PBEsol gives randomly placed interstitial B atoms in cubic Al (space group #225) (12.0 defects per 100 lattice sites) a typical nearest-neighbour B–B separation of 3.21 Å, a typical nearest-neighbor distance from B to Al of 2.10 Å and a typical nearest-neighbour Al–Al separation of 2.75 Å.